Within TASK, an O vacancy with added N near the interface of amorphous Al2O3 on ZnO(11-20) (0.5 Å into the ZnO from interface 1) (remark: one site in one model; a metastable level in HSE06; the same calculation in HSE06 missed its lab check) is found to have a transition level above valence band of ZnO (0/-1) of 0.23 eV.